InAlBP3 in Imm2 was studied in MACE-MPA-0 (machine-learned potential), where its elastic Debye temperature equals 378.3 K.
Fe1 Ga1 Ti1 in I4mm (in the unit cell of VFeGa) was studied in HSEsol, where its elastic Debye temperature equals 521.2 K.
Mo1 Ta11 in Immm was studied in DFT-PBEsol, where its elastic Debye temperature equals 264.8 K.
Nb2 Rb3 S11 in C2/c was studied in DFT-PBEsol, where its elastic Debye temperature equals 160.7 K.
LaFe2Si2N in Cmmm was studied in MACE-MPA-0 (machine-learned potential) (remark: not the ground state; doubtful), where its elastic Debye temperature equals 501.9 K.
Ti2NbAl in P4/mmm was studied in DFT-r2SCAN, where its elastic Debye temperature equals 412.8 K.
Mn1 Si1 Te4 Tl2 in I-42m was studied in SevenNet-l3i5 (machine-learned potential), where its elastic Debye temperature equals 117.8 K.
Within DFT-r2SCAN, Co1 Ge2 Ni1 Ti2 in Pmc2_1 is found to have an elastic Debye temperature of 486.3 K.
Al7PSb6 in I-4m2 was studied in DFT-HSE06, where its elastic Debye temperature equals 318.9 K.
Within DFT-PBEsol, Pd2CuIn in P4/mmm is found to have an elastic Debye temperature of 327.9 K.
anti-Ruddlesden–Popper Ca4As2O was studied in DFT-PBEsol, where its elastic Debye temperature equals 415.2 K.
Within DFT-PBEsol, Hf1 La1 O6 Sb1 in P312 is found to have an elastic Debye temperature of 388.8 K.
titanium(II) selenide in P-6m2 was studied in DFT-r2SCAN, where its elastic Debye temperature equals 480.6 K.
Mg1 Se4 Zn3 in P-4m2 was studied in DFT-PBEsol, where its elastic Debye temperature equals 261.3 K.
Within DFT-PBEsol, Mg3 Nb1 O4 in Cmmm is found to have an elastic Debye temperature of 731.4 K.
Within DFT-r2SCAN, Rb2ScSbSe4 in P2/m is found to have an elastic Debye temperature of 246.5 K.